| Compound | System | Functional | Remark | Result |
|---|---|---|---|---|
| low-density a-InGaZnO4 model with ρ = 5.24 g·cm⁻³ | Ga atom (bonded to 4 O; 3.26 Å from the defect) at an O vacancy (charge +2; the missing O was bonded to 2 Ga and 1 Zn; nearest metals Ga at 2.2 Å, Zn at 2.3 Å, Ga at 2.6 Å, Zn at 3.0 Å and Ga at 3.3 Å) | r2SCAN | such values missed their lab check; a learned potential made the glass; the structure isn't a minimum in HSE06; includes a lasting rearrangement of the glass | ⁷¹Ga C_Q 12.2 MHz; electric-field-gradient (EFG) asymmetry η 0.43 |
| amorphous-phase Ga2O3 | Ga atom (bonded to 5 O at 1.88 to 2.06 Å), defect-free, quenched sample 4 | HSE06 on r2SCAN geometries | such values missed their lab check; a learned potential made the glass | ⁷¹Ga C_Q 17.5 MHz |